DFT results

crystal	symmetry	functional	volume [Å³/atom]
orthorhombic Al1 Se2 Y4	Cmcm, #63	GGA-PBEsol	25.5
orthorhombic Cd1 N2 Si1	Pna2$_1$, #33	LDA	11.6
monoclinic Ni1 Pd1 Si2	P2$_1$/m, #11	SevenNet-0 (machine-learned potential)	13.7
orthorhombic Bi1 Nb5	Cmmm, #65	r²SCAN	19.0
rhombohedral La1 O6 Sc1 Sn1 Sr1	R3, #146	r²SCAN	13.4
monoclinic Te4 Ti1 Zr1	C2/m, #12	rev-vdW-DF2	28.1
tetragonal As1 Au2 O8 P1	P$\bar{4}$, #81	WC	13.3
hexagonal As1 Au2 P1 Sr2	P$\bar{6}$m2, #187	r²SCAN	24.0
monoclinic Co5 Cu3 Ni4	Cm, #8	r²SCAN	10.9
monoclinic Hf4 N2 Ti1 Zr1	C2/m, #12	PET-MAD-S 1.6 (machine-learned potential)	16.8
tetragonal Ge1 Si1	P4$_1$22, #91	r²SCAN	21.5
tetragonal La4 Mg3 Sc1	P4/mmm, #123	PET-OMat-S (machine-learned potential)	31.5
orthorhombic Ti1 Zn1 Zr4	Cmmm, #65	GGA-PBEsol	19.7
hexagonal Pb8 Ru1	P$\bar{6}$2m, #189	HISS	28.0
cubic Ge4 Ni4 Ti3 Zr1	P$\bar{4}$3m, #215	LDA	14.6
tetragonal Bi1 La1 Y1	P4/nmm, #129	r²SCAN	32.8
rhombohedral P1 Sc2 Se1	R$\bar{3}$m, #166	SevenNet-0 (machine-learned potential)	19.9
triclinic Si8 Ta6 Ti3 Zr1	P1, #1	r²SCAN	15.8
triclinic Cu4 Ge2 S4 Se3 Te1 Zn2	P1, #1	HSE06	21.0
tetragonal In1 N3 Sc2	P4/nmm, #129	SevenNet-0 (machine-learned potential)	12.0
InGa2P2As	Imm2	SOGGA	22.4
Sc2SbAsO6	Pm	MACE-MPA-0+D3(BJ) (machine-learned potential)	14.9
monoclinic Ag5 Au1 O4	C2/m, #12	GGA-PBEsol	16.0
Nb2Co3Ge	P63/mmc	GGA-PBEsol	12.8
orthorhombic Ir1 V5	Cmmm, #65	PET-MAD-S 1.6 (machine-learned potential)	13.3
tetragonal perovskite CsSrCl$_3$	-	r²SCAN	35.6
orthorhombic Al3 Au4 In1 Ti4	Imm2, #44	GGA-PBEsol	16.5
Zr2Ti2Nb2Ni9	P1	r²SCAN	13.6
PdCu2Sn2	P-6m2	GGA-PBEsol	17.7
triclinic Ag4 Al5	P$\bar{1}$, #2	r²SCAN	16.4
monoclinic In1 Sn4 Ti4 Tl3	Cm, #8	PET-OMat-S (machine-learned potential)	22.1
GaB4As2P2Sb	P1	r²SCAN	15.2